We ran HSE06 hybrid DFT on NbCrCo (Imma) (pressure: 3 GPa) (remark: without LO-TO splitting) and found that its top zone-centre optical mode is 336 cm-1.

We ran AM05 on Ta4Zr2C3 (P31m) and found that its enthalpy of formation is -0.59 eV atom⁻¹.

We ran DFT (PBEsol) on Hf3Pt3Ge2C (I-4m2) and found that its cell volume per atom is 18.1 Å3/atom.

We ran DFT (PBEsol) on ScAsS2 (P1) and found that its computed band gap is 1.06 eV.